First-principles data

## Sr$_{2}$Rh$_{4}$AgSn$_{3}$ [P-4m2], neutral Ag antisite on the Rh site (Ag$_\text{Rh}$) (site 2 of 3), 30-atom simulation cell, with respect to the elemental phases
SOGGA11 results
remark: doubtful: it includes the strain energy of another functional's geometry
ΔE$_{f}$: 1.16 eV

## Al$_{2}$In$_{4}$N$_{4}$SbP [Cm]
HISS results
atomic volume: 17.2 Å3/atom